## Gd2CuO4 in Cmce, neutral Gd vacancy, 28-atom cell
PBEsol+DMFT results
maximum long-time d-shell magnetic moment in the paramagnetic phase: 0.014 μB
maximum short-time (τ = 0) d-shell moment: 0.459 μB

## trigonal Pt₄VSSe₉ in P3m1, point defect Te_Se (site 8 of 9), 1 out of 27
PBEsol+DMFT results
maximum long-time d-shell magnetic moment in the paramagnetic phase: 1.646 μB
maximum short-time (τ = 0) d-shell moment: 2.264 μB

## cubic MnCu₃LiSe₄ in P4̄3m, point defect V_Li×, supercell size: 36 atoms
PBEsol+DMFT results
maximum long-time d-shell magnetic moment in the paramagnetic phase: 3.539 μB
maximum short-time (τ = 0) d-shell moment: 3.741 μB

## tetragonal AlFeRu₂ in P4/mmm, point defect Ge_Al, 1 out of 8
PBEsol+DMFT results
maximum long-time d-shell magnetic moment in the paramagnetic phase: 2.408 μB
maximum short-time (τ = 0) d-shell moment: 2.691 μB